Simulation summary

- KZnP, (11-20) slab, thickness ≈ 10 Å, indices referred to the ordered cell, Cs substituted for the outermost K: r2SCAN VBM depth below vacuum 3.04 eV
- trigonal YGaGe in No. 156, Vac_{Ge}^0 defect, supercell size: 24 atoms: HSEsol electronic density of states near the Fermi level (within about 0.4 eV) 0.285 states/eV per atom
- In7N3P3As in Cm, Pb substituting for In (site 3 of 7), 1 in 14: r2SCAN electronic density of states near the Fermi level (within about 0.4 eV) 0.127 states/eV per atom
- monoclinic ordered Hg0.6Zn0.4Te in No. 8: HISS calculated widest band gap in the vicinity of the Fermi level 1.039 eV, calculated highest occupied to lowest unoccupied eigenvalue gap 1.039 eV